We ran r2SCAN+rVV10 with HSE06 band edges on ScAlN2 (010) (Pmc2_1) [wurtzite (10-10)] with a lanthanum antimonide (100) (Fm-3m) overlayer (remark: this method failed a lab check: a barrier's change between two metals on one substrate) and found that its barrier height Φ_Bn is 2.11 eV and its barrier height Φ_Bp is 2.10 eV.
When barium tritelluride (100) (P-42_1m) with an iron monostannide (0001) (P6/mmm) overlayer is calculated with r2SCAN+rVV10 with HSE06 band edges (remark: this method failed a lab check: a barrier's change between two metals on one substrate), the barrier height Φ_Bn is 0.34 eV and the barrier height Φ_Bp is 1.05 eV.
When Gd3BiO3 (100) (C2/m) with a Ni3Sn4 (001) (C2/m) overlayer is calculated with r2SCAN+rVV10 with HSE06 band edges (remark: this method failed a lab check: a barrier's change between two metals on one substrate; 4f levels left out), the barrier height Φ_Bn is 0.93 eV and the barrier height Φ_Bp is -0.31 eV.
We ran r2SCAN+rVV10 with HSE06 band edges on sodium selenide (111) (Fm-3m) with a lithium (100) (Im-3m) overlayer (remark: this method failed a lab check: a barrier's change between two metals on one substrate) and found that its barrier height Φ_Bn is 0.08 eV and its barrier height Φ_Bp is 2.87 eV.
When a HfIr3 contact to gallium nitride (10-10) is calculated with r2SCAN with HSE06 band edges (remark: this method failed its lab check), the barrier height Φ_Bn is 1.09 eV and the barrier height Φ_Bp is 2.07 eV.
We ran r2SCAN+rVV10 with HSE06 band edges on SrN2O6 (110) (Pa-3) with an iridium oxide (100) (P4_2/mnm) overlayer (remark: this method failed a lab check: a barrier's change between two metals on one substrate) and found that its barrier height Φ_Bn is 1.64 eV and its barrier height Φ_Bp is 4.14 eV.
When a titanium monoboride contact to Ga2AsSb (110) is calculated with r2SCAN with HSE06 band edges (remark: this method failed its lab check), the barrier height Φ_Bn is 0.20 eV and the barrier height Φ_Bp is 0.21 eV.
We ran r2SCAN+rVV10 with HSE06 band edges on Fddd TiGe2(010) on P63/mmc BN(0001) (remark: this method failed a lab check: a barrier's change between two metals on one substrate) and found that its barrier height Φ_Bn is 3.20 eV and its barrier height Φ_Bp is 2.32 eV.
When an iridium contact to boron arsenide (001) is calculated with r2SCAN with HSE06 band edges (remark: this method failed a lab check: a barrier's change between two contacts on one III–V crystal; this method failed a lab check: a barrier's change between two nitrides or other such compounds on Si or Ge), the barrier height Φ_Bn is 1.24 eV and the barrier height Φ_Bp is 0.52 eV.
We ran r2SCAN+rVV10 with HSE06 band edges on germanium telluride (111) (Fm-3m) with a dysprosium dihydride (111) (Fm-3m) overlayer (remark: this method failed a lab check: a barrier's change between two metals on one substrate; 4f levels left out) and found that its barrier height Φ_Bn is -0.02 eV and its barrier height Φ_Bp is 0.30 eV.
We ran r2SCAN with HSE06 band edges on RhTe2 on InP(001) (remark: this method failed its lab check) and found that its barrier height Φ_Bn is 0.53 eV and its barrier height Φ_Bp is 0.80 eV.
We ran r2SCAN+rVV10 with HSE06 band edges on calcium fluoride (111) (Fm-3m) with a tantalum (110) (Im-3m) overlayer (remark: this method failed a lab check: a barrier's change between two metals on one substrate) and found that its barrier height Φ_Bn is 2.92 eV and its barrier height Φ_Bp is 6.58 eV.
When silver cobalt oxide (0001) (P6_3/mmc) with an indium (101) (I4/mmm) overlayer is calculated with r2SCAN+rVV10 with HSE06 band edges (remark: this method failed a lab check: a barrier's change between two metals on one substrate), the barrier height Φ_Bn is 1.46 eV and the barrier height Φ_Bp is 1.34 eV.
When silicon diselenide (010) (Ibam) with a thorium mononitride (100) (Fm-3m) overlayer is calculated with r2SCAN+rVV10 with HSE06 band edges (remark: this method failed a lab check: a barrier's change between two metals on one substrate), the barrier height Φ_Bn is 0.37 eV and the barrier height Φ_Bp is 2.29 eV.
We ran r2SCAN with HSE06 band edges on TiB2 on AlN(000-1) (remark: this method failed its lab check) and found that its barrier height Φ_Bn is 0.34 eV and its barrier height Φ_Bp is 5.27 eV.
We ran r2SCAN+rVV10 with HSE06 band edges on thorium tetrachloride (100) (I4_1/amd) with a PtCoO2 (0001) (R-3m) overlayer (remark: this method failed a lab check: a barrier's change between two metals on one substrate) and found that its barrier height Φ_Bn is 0.53 eV and its barrier height Φ_Bp is 4.55 eV.